Simulation summary

According to r2SCAN+rVV10, monoclinic K<sub>4</sub>Ge(P<sub>2</sub>S<sub>6</sub>)<sub>2</sub> in C2/c has a mass per unit volume of 2.30 g/cm3, a formation energy ΔE<sub>cp</sub> relative to the most competing phases of -17 meV per atom and a crystal binding energy relative to isolated atoms of 3.60 eV/atom. Experiment gives K4Ge(P2S6)2 (monoclinic) a density of 2.251 g/cm³ (single crystal, calculated from X-ray cell). At the vdW-DF-cx level, orthorhombic Tl<sub>2</sub>SnF<sub>4</sub> in Fmm2 shows a mass per unit volume of 7.05 g/cm3 and a formation energy ΔE<sub>cp</sub> relative to the most competing phases of 59 meV per atom. According to r2SCAN meta-GGA, cubic LiSm in Pm-3m has a mass per unit volume of 4.77 g/cm3 and a D(E<sub>F</sub>) of 1.03 per eV per atom. At the r2SCAN meta-GGA level, monoclinic calcium silicon nitride in Cc shows a mass per unit volume of 3.28 g/cm3 and a crystal binding energy relative to isolated atoms of 5.51 eV/atom. According to r2SCAN+rVV10, rock-salt scandium bismuthide has a mass per unit volume of 7.88 g/cm3, a crystal binding energy relative to isolated atoms of 4.24 eV/atom and a D(E<sub>F</sub>) of 0.16 per eV per atom. According to r2SCAN meta-GGA, FeHfTe in F-43m has a mass per unit volume of 11.03 g/cm3, a formation energy ΔE<sub>cp</sub> relative to the most competing phases of 282 meV per atom and a crystal binding energy relative to isolated atoms of 4.77 eV/atom. According to r2SCAN meta-GGA, orthorhombic BaCaSn in Pnma has a mass per unit volume of 4.30 g/cm3, a formation energy ΔE<sub>cp</sub> relative to the most competing phases of -58 meV per atom and a crystal binding energy relative to isolated atoms of 3.29 eV/atom. At the r2SCAN+D4 level, hexagonal WMo<sub>2</sub>Se<sub>6</sub> in P-6m2 shows a mass per unit volume of 6.91 g/cm3 and a formation energy ΔE<sub>cp</sub> relative to the most competing phases of 23 meV per atom. At the r2SCAN+rVV10 level, tetragonal Cu<sub>2</sub>FeGaS<sub>4</sub> in I-4 shows a mass per unit volume of 4.34 g/cm3, a formation energy ΔE<sub>cp</sub> relative to the most competing phases of 20 meV per atom and a crystal binding energy relative to isolated atoms of 4.17 eV/atom. According to r2SCAN meta-GGA, hexagonal BaAlGe in P-6m2 has a mass per unit volume of 4.61 g/cm3, a formation energy ΔE<sub>cp</sub> relative to the most competing phases of -22 meV per atom, a crystal binding energy relative to isolated atoms of 3.74 eV/atom and a D(E<sub>F</sub>) of 0.46 per eV per atom. At the r2SCAN+rVV10 level, Na2CeO3 in C2/m shows a mass per unit volume of 4.62 g/cm3, a formation energy ΔE<sub>cp</sub> relative to the most competing phases of -74 meV per atom and a crystal binding energy relative to isolated atoms of 5.23 eV/atom. At the r2SCAN meta-GGA level, monoclinic Sr<sub>2</sub>Ca<sub>2</sub>SnSe<sub>5</sub> in C2 shows a mass per unit volume of 4.47 g/cm3, a formation energy ΔE<sub>cp</sub> relative to the most competing phases of 32 meV per atom and a crystal binding energy relative to isolated atoms of 4.30 eV/atom. According to r2SCAN meta-GGA, hexagonal yttrium indium oxide in P6<sub>3</sub>cm has a mass per unit volume of 5.97 g/cm3, a formation energy ΔE<sub>cp</sub> relative to the most competing phases of 4 meV per atom and a crystal binding energy relative to isolated atoms of 5.87 eV/atom. According to r2SCAN meta-GGA, monoclinic Pb<sub>2</sub>HoSbO<sub>6</sub> in P2<sub>1</sub>/c has a mass per unit volume of 9.26 g/cm3 and a formation energy ΔE<sub>cp</sub> relative to the most competing phases of 16 meV per atom. At the r2SCAN meta-GGA level, orthorhombic Ra<sub>2</sub>AuTl in Amm2 shows a mass per unit volume of 8.80 g/cm3, a crystal binding energy relative to isolated atoms of 2.59 eV/atom and a D(E<sub>F</sub>) of 0.73 per eV per atom. According to r2SCAN meta-GGA, orthorhombic Ba<sub>3</sub>Rh<sub>4</sub> in Immm has a mass per unit volume of 6.97 g/cm3, a crystal binding energy relative to isolated atoms of 4.14 eV/atom and a D(E<sub>F</sub>) of 0.51 per eV per atom. According to r2SCAN meta-GGA, trigonal K<sub>7</sub>Li<sub>8</sub>Sb<sub>3</sub> in P-3m1 has a mass per unit volume of 1.65 g/cm3, a formation energy ΔE<sub>cp</sub> relative to the most competing phases of 24 meV per atom, a crystal binding energy relative to isolated atoms of 1.92 eV/atom and a D(E<sub>F</sub>) of 0.29 per eV per atom. According to r2SCAN meta-GGA, Li4AgB4 in P-3m1 has a mass per unit volume of 2.80 g/cm3, a formation energy ΔE<sub>cp</sub> relative to the most competing phases of 50 meV per atom, a crystal binding energy relative to isolated atoms of 3.95 eV/atom and a D(E<sub>F</sub>) of 0.19 per eV per atom. At the r2SCAN meta-GGA level, monoclinic V<sub>3</sub>H in C2/m shows a mass per unit volume of 6.01 g/cm3, a formation energy ΔE<sub>cp</sub> relative to the most competing phases of 40 meV per atom, a crystal binding energy relative to isolated atoms of 4.19 eV/atom and a D(E<sub>F</sub>) of 1.01 per eV per atom. According to GGA-PBEsol, triclinic Li<sub>2</sub>SO<sub>4</sub>·H<sub>2</sub>O in P1 has a mass per unit volume of 2.08 g/cm3. When Li2SO4(H2O) (P21) is measured, the density is 2.05 g/cm³ (300 K). At the r2SCAN+rVV10 level, monoclinic HfSiTe<sub>4</sub> in P2<sub>1</sub>/m shows a mass per unit volume of 6.32 g/cm3, a formation energy ΔE<sub>cp</sub> relative to the most competing phases of 104 meV per atom, a crystal binding energy relative to isolated atoms of 4.01 eV/atom and a D(E<sub>F</sub>) of 0.24 per eV per atom. At the r2SCAN+rVV10 level, SrRh2BP in I4mm shows a mass per unit volume of 6.63 g/cm3, a formation energy ΔE<sub>cp</sub> relative to the most competing phases of 26 meV per atom, a crystal binding energy relative to isolated atoms of 5.53 eV/atom and a D(E<sub>F</sub>) of 0.25 per eV per atom. According to r2SCAN+rVV10, orthorhombic sodium peroxide in Cmce has a mass per unit volume of 2.58 g/cm3, a formation energy ΔE<sub>cp</sub> relative to the most competing phases of 14 meV per atom and a crystal binding energy relative to isolated atoms of 3.21 eV/atom. In experiments on Na2O2 (hexagonal, P-62m), the density is 2.6 g/cm³. According to r2SCAN+rVV10, rhombohedral CdSnS<sub>3</sub> in R-3 has a mass per unit volume of 4.93 g/cm3, a formation energy ΔE<sub>cp</sub> relative to the most competing phases of 39 meV per atom and a crystal binding energy relative to isolated atoms of 3.39 eV/atom.